Calculated properties

DFT (PBEsol) gives HfTa3Rh4 [Cm] (+0.8% biaxial strain in the (001) plane) (remark: without LO-TO splitting) a highest optical phonon frequency at Γ of 208 1/cm.